Computed values

When CCCC adsorbed on Al-terminated γ-TiAl(110) is calculated with rev-vdW-DF2 (remark: this method missed its lab check), the energy of formation from CH4(g) and H2(g) is 5.54 eV.
We ran HISS on the F_O defect in a-Ga-Zn-O (Ga/Zn = 2/1) (at an O site originally bonded to Ga at 1.83 Å, Ga at 1.94 Å, Zn at 2.09 Å, Fermi level at the conduction band minimum, against ½F2 and ½O2) (remark: a learned potential made the glass; not checked against measurements; one site in one model) and found that its E_f (q = +1) is -0.01 eV and its E_f (q = -1) is 0.65 eV.
We ran r²SCAN+rVV10//rev-vdW-DF2 on CH2CH_ads on ruthenium (0001) (remark: the same calculation in rev-vdW-DF2 missed its lab check) and found that its energy of formation from CH4(g) and H2(g) is 1.28 eV.
We ran r²SCAN+rVV10//rev-vdW-DF2 on CH3C adsorbed on Al/Ni-terminated NiAl(110) (remark: the same calculation in rev-vdW-DF2 missed its lab check) and found that its energy of formation from CH4(g) and H2(g) is 2.25 eV.
We ran optB88-vdW//rev-vdW-DF2 on SiHBr2 adsorbed on Mo(111) (remark: the same calculation in rev-vdW-DF2 missed its lab check; some starts fell apart, so it may be short-lived) and found that its E_f [HBr(g)/SiH4(g)/H2(g) reference] is -4.14 eV.
We ran HISS on the fluorine-on-oxygen substitutional defect in InGaZnO4 (amorphous, 3 K/ps cooling) (at an O site originally bonded to Ga at 1.89 Å, Ga at 1.89 Å, Ga at 1.92 Å, Fermi level at the conduction band minimum, against ½F2 and ½O2) (remark: a learned potential made the glass; not checked against measurements; one site in one model; includes a lasting rearrangement of the glass) and found that its E_f (q = +1) is -0.63 eV and its E_f (q = -1) is 0.08 eV.
When NbCp2 adsorbed on Si-terminated NbSi2(10-12) is calculated with optB88-vdW//rev-vdW-DF2 (remark: the same calculation in rev-vdW-DF2 missed its lab check), the reaction energy of formation from solid niobium, gaseous CH4 and gaseous H2 is 9.54 eV.
We ran optB88-vdW//rev-vdW-DF2 on CHOH adsorbed on Rh(111) (remark: the same calculation in rev-vdW-DF2 missed its lab check) and found that its E_f [CH4(g)/H2O(g)/H2(g) reference] is 1.21 eV.
We ran HISS on N on O's site in amorphous In-Ga-Zn oxide (In:Ga:Zn = 1:4:1) (at an O site originally bonded to Ga at 1.91 Å, Zn at 1.92 Å, In at 2.44 Å, Fermi level at the conduction band minimum, against ½N2 and ½O2) (remark: a learned potential made the glass; not checked against measurements, and a related check on crystals missed; a single hole may be bound too weakly; one site in one model) and found that its E_f (q = 0) is 4.43 eV.
We ran DFT-HSE06 on interstitial H in amorphous In-Ga oxide (In:Ga = 3:1) (mean over 5 sites with 1 In + 1 Ga around the site, Fermi level at the conduction band minimum, against ½H2) (remark: a learned potential made the glass; not checked against measurements; some of its traps are shallow in r2SCAN, and may ionise in a larger cell) and found that its formation energy E_f of the -1 charge state (-1 state restricted to the hydride) is 1.67 eV.
When Me-amd adsorbed on Al-terminated θ-CuAl2(001) (Me-amd: N,N'-dimethylacetamidinate) is calculated with RPBE//rev-vdW-DF2 (remark: the same calculation in rev-vdW-DF2 missed its lab check), the E_f [CH4(g)/NH3(g)/H2(g) reference] is 4.07 eV.
When Co(CO)(NO) adsorbed on Al/Co-terminated CoAl(110) is calculated with r²SCAN+rVV10//rev-vdW-DF2 (remark: the same calculation in rev-vdW-DF2 missed its lab check; the energy of spin polarization is rev-vdW-DF2's; the slab's lower magnetic state isn't used), the ΔE_form, energy zero set by solid Co and CH4, H2O, NH3 and H2 gases is 3.67 eV.
We ran DFT-r2SCAN on interstitial F in amorphous In-Ga-Zn oxide (In:Ga:Zn = 2:1:3) (at a site where it rests at charge -1 as a fluoride ion, with F bonded to Zn at 1.95 Å, Zn at 1.96 Å, In at 2.60 Å, Fermi level at the conduction band minimum, against ½F2) (remark: a learned potential made the glass; not checked against measurements; one site in one model) and found that its E_f (q = -1) is -2.82 eV.
When [AlF(CH3CH(CH2)CH3)3] adsorbed on Al3Ti(110) terminated by a layer of Al atoms is calculated with optB88-vdW//rev-vdW-DF2 (remark: the same calculation in rev-vdW-DF2 missed its lab check), the formation energy w.r.t. Al(s) + CH4(g) + HF(g) + H2(g) is 4.10 eV.
When CH3CNHCH3 adsorbed on Ir(111) is calculated with r²SCAN+rVV10//rev-vdW-DF2 (remark: the same calculation in rev-vdW-DF2 missed its lab check), the E_f [CH4(g)/NH3(g)/H2(g) reference] is 1.39 eV.
When CCCCC adsorbed on Si-terminated TaSi2(10-12) is calculated with optB88-vdW//rev-vdW-DF2 (remark: the same calculation in rev-vdW-DF2 missed its lab check), the energy of formation from CH4(g) and H2(g) is 7.85 eV.